First-principles data

Ba3Al2Si3 in P-62m (temperature: 800) was studied in PET-MAD, where its max(αa, αb, αc) − min(αa, αb, αc) for 300–800 K (MD, universal ML potential) equals 10.6 ×10⁻⁶ K⁻¹.